Simulation summary

cubic RbBaHgBi in F-43m, cubic, (110) slab, 5.9 Å film
functional: r2SCAN meta-GGA
valence band maximum below the vacuum level: 2.88 eV